First-principles data

crystal & symmetry & case & method & result \\
\hline
ZnGeO3 & Pnma & Ag substituting for Zn, 1 in 8 & Hartree-Fock & net spin moment of the cell 1 μB; largest spin moment on one atom 0.787 μB \\
TaSiTe & P4/nmm & Br substituting for Te, 1 in 8 & r2SCAN+rVV10 & density of states within about 0.4 eV of the Fermi level 0.443 states/eV per atom \\